YLu3O3S3 (Pm, monoclinic)
functional: GGA-PBEsol
E_form: -2.80 eV/atom

BN (P-6m2, hexagonal), sheet, N = 4 layers
functional: GGA-PBE
remark: doubtful
E_vac − E_CBM: 1.53 eV
observed: BN (cubic, F-43m): electron affinity -0.3 eV

HfZrO4 (Pmmn, orthorhombic)
functional: GGA-PBEsol
remark: doubtful: it includes the strain energy of another functional's geometry
E_form: -3.58 eV/atom

Cs2SnPbI6 (P4/m, tetragonal)
functional: GGA-PBE
CsSnI3–CsPbI3 mixing energy (P4/mbm endmembers as reference): 0.740 meV per atom

monoclinic InSe (C2/m, monoclinic), sheet, N = 4 layers
functional: HSE
computed minimum direct band gap: 2.065 eV
observed: bulk InSe (rhombohedral, R3m): smallest direct gap 1.35 eV

Hf2Te3Se (P3m1, trigonal)
functional: PBE+D3(BJ)
mass per unit volume: 8.237 g cm⁻³
nearest-neighbor distance averaged over all atoms: 2.802 Å
lattice constant a: 3.832 Å
c lattice constant: 12.98 Å
Se–neighbour distance averaged over the 3 closest atoms: 2.668 Å
Te–neighbour distance averaged over the 3 closest atoms: 2.870 Å

Fe2CoPd (P4/mmm, tetragonal), (1 1 0) surface, 3.9 Å slab
functional: GGA-PBE
density of states N(E) averaged over approximately EF ± 0.2 eV: 0.912 states/eV per atom
maximum local spin moment: 2.945 μ_B

TiNi2Al (Fm-3m), neutral Ti vacancy, 32-atom cell
functional: WC
density of states N(E) averaged over approximately EF ± 0.4 eV: 0.761 states/eV per atom